Task: estimate the r2SCAN result for Mo-for-Si substitution at the (113) twin interface in TiSi2 with the C54 structure (solute coverage of one atom per 0.72 nm², a < b < c setting) (remark: not checked against measurements; the fracture surfaces are metastable; may depend strongly on the coverage).
Answer: effect of solute on work of separation, per solute atom, Rice-Wang (positive = cohesion-enhancing, negative = embrittling), ground-state solute site on either fracture surface 0.65 eV, segregation-induced change in ideal work of fracture per unit area, solute at its most stable site on either fracture surface 0.15 J/m^2 and ΔE_seg,surf vs substitutional site in bulk TiSi2, most stable site on either fracture surface, negative if bound -1.27 eV

Q: What does RPBE+D4 give for Zn at the coincidence interface of Ru(0001) with two sheets of graphene (one solute atom per 0.82 nm², matched at 13:16 surface cells, rotated by 13.9°, graphene strained by -1% and -1%) (remark: the same calculation in r2SCAN missed its lab check; an idealized interface, with no sites tried inside the graphene; its dispersion energy is unsure; its electronic state is unsure)?
A: The Rice-Wang ΔW_sep per solute, solute retained on the cleaved Ru surface (< 0 embrittling) is -0.10 eV.

Task: estimate the RPBE result for In solute at the Σ11 (113)/[1-10] symmetrical tilt grain boundary of bcc Mo (solute coverage of one atom per 0.99 nm²) (remark: only its sign in r2SCAN was checked against measurements).
Answer: effect of solute on work of separation, per solute atom, Rice-Wang (positive = cohesion-enhancing, negative = embrittling), ground-state solute site on either fracture surface -1.08 eV

Q: What does RPBE give for the Σ5 (310)[001] symmetric tilt coincidence-site-lattice boundary in CsCl-type RhAl with Mg occupying the Rh site (solute coverage of one atom per 0.84 nm²) (remark: not checked against measurements)?
A: The effect of solute on work of separation, per solute atom, Rice-Wang (positive = cohesion-enhancing, negative = embrittling), ground-state solute site on either fracture surface is -1.79 eV.

Q: What does RPBE give for Ni segregated to the coincidence interface between Ru(0001) and N-terminated TaN(0001) in the WC structure (1 solute per 1.01 nm², 16:13 surface unit cell match, twist angle 13.9°, TaN strain 2.2% and 2.2%) (remark: the same calculation in r2SCAN missed its lab check; an idealized interface, with no sites tried inside the TaN; the fracture surfaces are metastable)?
A: The ΔW_sep per solute atom (Rice-Wang), solute on the TaN fracture surface, negative for embrittlement is 0.32 eV.

Q: What does PBEsol give for substitutional P on Rh sites at the RhAl(110)/O-terminated α-quartz SiO2(0001) coincidence interface (1 solute per 1.25 nm², 10:6 surface unit cell match, twist angle 0°, SiO2 strain 0.9% and -1.1%) (remark: the same calculation in r2SCAN missed its lab check; an idealized interface, with no sites tried inside the SiO2; the partner has distorted; a lower, rearranged form isn't counted; the conductor would break within itself first; the fracture surfaces are metastable; the bare oxygen-rich face may have a lower form)?
A: The ΔW_sep per solute atom (Rice-Wang), solute on the RhAl fracture surface, negative for embrittlement is 1.92 eV.

Task: estimate the PBEsol result for S at the Ru/TiN coincidence phase boundary, (0001) plane of Ru against the N-terminated (111) plane of TiN (1 solute per 1.01 nm², 16:13 surface unit cell match, twist angle 13.9°, TiN strain 0.3% and 0.3%) (remark: the same calculation in r2SCAN missed its lab check; an idealized interface, with no sites tried inside the TiN).
Answer: Rice-Wang ΔW_sep per solute, solute retained on the cleaved Ru surface (< 0 embrittling) -2.84 eV

Task: estimate the PBEsol result for solute Co at the coherent Ir(111)/Ru(0001) heterointerface (one solute atom per 0.77 nm², with Ru strained 0.5% and 0.5% to fit a 1:1 surface-cell match at 0° rotation) (remark: the same calculation in r2SCAN missed its lab check; an idealized interface, with no sites tried inside the Ru; the conductor would break within itself first).
Answer: Rice-Wang ΔW_sep per solute, solute retained on the cleaved Ru surface (< 0 embrittling) 0.96 eV

Task: estimate the PBEsol result for zirconium at the coincidence-lattice interface of iridium (111) with the titanium-terminated (111) face of TiN (1 solute per 1.02 nm², 16:13 surface unit cell match, twist angle 13.9°, TiN strain 0.8% and 0.8%) (remark: the same calculation in r2SCAN missed its lab check; an idealized interface, with no sites tried inside the TiN; the conductor would break within itself first).
Answer: Rice-Wang ΔW_sep per solute, solute retained on the cleaved Ir surface (< 0 embrittling) -0.68 eV

Q: What does r2SCAN give for Mn at the coincidence interface of Ir(111) with bcc Ta(110) (one solute atom per 0.77 nm², matched at 6:5 surface cells, rotated by 19.5°, Ta strained by 0.8% and -1.3%) (remark: this method missed its lab check; an idealized interface, with no sites tried inside the Ta; the conductor would break within itself first)?
A: The Rice-Wang ΔW_sep per solute, solute retained on the cleaved Ta surface (< 0 embrittling) is 1.05 eV and the Δ(2γ_int), solute on the Ta fracture surface is 0.22 J/m^2.

Q: What does RPBE give for Zr at the Σ13 (31-40)[0001] symmetric tilt grain boundary in hcp Ru (one solute atom per 0.83 nm²) (remark: only its sign in r2SCAN was checked against measurements; the host has moments that may be an artifact)?
A: The effect of solute on work of separation, per solute atom, Rice-Wang (positive = cohesion-enhancing, negative = embrittling), ground-state solute site on either fracture surface is -0.05 eV.

Q: What does RPBE give for interstitial N at the coincidence interface of C54 TiSi2(001) with N-terminated TiN(111) (1.38 nm² per solute atom, 7:19 coincidence of surface unit cells, 4.2° in-plane rotation, strain in TiN of -3.1% and -3.6%, a-axis shortest and c-axis longest) (remark: the same calculation in r2SCAN missed its lab check; an idealized interface, with no sites tried inside the TiN; may depend strongly on the coverage; the host has moments that may be an artifact; the conductor would break within itself first; the fracture surfaces are metastable)?
A: The ΔW_sep per solute atom (Rice-Wang), solute on the TiSi2 fracture surface, negative for embrittlement is -1.05 eV.

Q: What does RPBE give for O at the Σ5 symmetric tilt grain boundary with [001] tilt axis and (310) GB plane in bcc W (solute coverage of one atom per 0.79 nm²) (remark: only its sign in r2SCAN was checked against measurements)?
A: The change in ideal work of separation per segregant atom, Rice-Wang thermodynamic model, segregant remaining at its as-fractured site (negative if embrittling) is -2.88 eV.

Task: estimate the PBEsol result for interfacial Sc at coincident Mo(001)/TiN(001) (1 solute per 0.79 nm², 8:9 surface unit cell match, twist angle 45°, TiN strain -0.7% and -0.7%) (remark: the same calculation in r2SCAN missed its lab check; an idealized interface, with no sites tried inside the TiN).
Answer: Rice-Wang ΔW_sep per solute, solute retained on the cleaved Mo surface (< 0 embrittling) -0.50 eV

Task: estimate the PBEsol result for Ti substituting for Al at the coincidence interface of Al3Sc(111) with Ta-terminated WC-type TaN(0001) (one solute atom per 0.87 nm², matched at 1:4 surface cells, rotated by 0°, TaN strained by -1.6% and -1.6%) (remark: the same calculation in r2SCAN missed its lab check; an idealized interface, with no sites tried inside the TaN; the conductor would break within itself first).
Answer: ΔW_sep per solute atom (Rice-Wang), solute on the Al3Sc fracture surface, negative for embrittlement 0.12 eV

Q: What does RPBE give for an interstitial C atom at the Σ11 (113)[1-10] symmetric tilt boundary of fluorite-structured CoSi2 (solute coverage of one atom per 0.94 nm²) (remark: not checked against measurements; it's nearly two separate defects in one place; on the faces it's nearly two separate defects; the fracture surfaces are metastable)?
A: The effect of solute on work of separation, per solute atom, Rice-Wang (positive = cohesion-enhancing, negative = embrittling), ground-state solute site on either fracture surface is -1.20 eV.

Task: estimate the PBEsol result for fcc Cu Σ9 (114)[1-10] symmetrical tilt grain boundary with Mg impurity (solute coverage of one atom per 1.08 nm²) (remark: only its sign in r2SCAN was checked against measurements).
Answer: effect of solute on work of separation, per solute atom, Rice-Wang (positive = cohesion-enhancing, negative = embrittling), ground-state solute site on either fracture surface -0.32 eV

Task: estimate the r2SCAN result for Nb at the Cu(111)/Ru(0001) coincidence interface (one solute atom per 0.72 nm², with Ru strained -2.7% and -2.7% to fit a 13:12 surface-cell match at 16.1° rotation) (remark: this method missed its lab check; an idealized interface, with no sites tried inside the Ru; the conductor would break within itself first).
Answer: Rice-Wang ΔW_sep per solute, solute retained on the cleaved Cu surface (< 0 embrittling) 1.05 eV and Δ(2γ_int), solute on the Cu fracture surface 0.23 J/m^2

Q: What does RPBE give for fcc Ir Σ9 (114)[1-10] symmetrical tilt grain boundary with Ti impurity (solute coverage of one atom per 1.25 nm²) (remark: only its sign in r2SCAN was checked against measurements; the parted cell's thin grains changed as it relaxed)?
A: The change in ideal work of separation per segregant atom, Rice-Wang thermodynamic model, segregant remaining at its as-fractured site (negative if embrittling) is 0.51 eV.

Task: estimate the RPBE result for interstitial B at the Σ5 (310)[001] symmetric tilt grain boundary in fluorite NiSi2 (one solute atom per 0.92 nm²) (remark: not checked against measurements; on the faces it's nearly two separate defects; the fracture surfaces are metastable; the cut leaves faces that lie above the crystal's plain ones).
Answer: change in ideal work of separation per segregant atom, Rice-Wang thermodynamic model, segregant remaining at its as-fractured site (negative if embrittling) 0.19 eV

Q: What does HSE06 give for Zr on the Hf sublattice at the (100) twin boundary of monoclinic HfO2 (charge state q = 0, one solute per 1.10 nm² of boundary) (remark: not checked against measurements)?
A: The effect of solute on work of separation, per solute atom, Rice-Wang (positive = cohesion-enhancing, negative = embrittling), ground-state solute site on either fracture surface is -0.16 eV.

Q: What does PBEsol give for titanium substituted on an Mo site at the coincidence interface of tetragonal MoSi2(110) with Si-terminated 3C-polytype SiC(111) (1 solute per 0.71 nm², 4:9 surface unit cell match, twist angle 0.1°, SiC strain -2% and -2.3%) (remark: the same calculation in r2SCAN missed its lab check; an idealized interface, with no sites tried inside the SiC)?
A: The ΔW_sep per solute atom (Rice-Wang), solute on the MoSi2 fracture surface, negative for embrittlement is 0.04 eV.

Task: estimate the RPBE result for Cu at the coincidence interface of Rh(111) with N-terminated WC-type TaN(0001) (one solute atom per 1.00 nm², matched at 16:13 surface cells, rotated by 13.9°, TaN strained by 1.5% and 1.5%) (remark: the same calculation in r2SCAN missed its lab check; an idealized interface, with no sites tried inside the TaN; the fracture surfaces are metastable).
Answer: ΔW_sep per solute atom (Rice-Wang), solute on the TaN fracture surface, negative for embrittlement 0.83 eV

Task: estimate the RPBE result for interstitial C at the Al-terminated θ-CuAl2(001)/Ta-terminated WC-type TaN(0001) coincidence interface (1 solute per 1.08 nm², 3:15 surface unit cell match, twist angle 15°, TaN strain 0.1% and -3.7%) (remark: the same calculation in r2SCAN missed its lab check; an idealized interface, with no sites tried inside the TaN; the fracture surfaces are metastable; may depend strongly on the coverage; the conductor would break within itself first).
Answer: ΔW_sep per solute atom (Rice-Wang), solute on the CuAl2 fracture surface, negative for embrittlement -0.36 eV